First-principles data

Crystal	System	Functional	Ni–O(carboxyl) bond length [Å]	Distance from Ni to the nearest coordinated water oxygen [Å]	Maximum Ni–O(water) bond length [Å]
[Ni(C2H3O2)3(H2O)3]⁻(aq)	octahedral, triplet, ligand bound by 3 carboxyl O; ligand, in any protonation state: acetate	B3LYP-D4/C-PCM with no outer waters	2.074	2.112	2.117